β-Si₃N₄, vacancy on the nitrogen sublattice, charge -1, on the N site with 3 Si at 1.73 to 1.74 Å, atom: N with 3 Si at 1.68 to 1.73 Å, 3.1 Å from the defect by r²SCAN (remark: the vacancy's electrons may be shared out unevenly) -> net Bader charge on N in the ground state -2.34 e, change in N Bader charge relative to the perfect crystal -0.03 e